{"formula": "hexagonal Th2TcAl3", "sg": "P63/mmc", "xc": "DFT (r2SCAN)", "net magnetization [μB per atom]": 0.0}
{"formula": "CrUO4", "sg": "Pbcn", "xc": "r2SCAN+U", "net magnetization [μB per atom]": 0.7}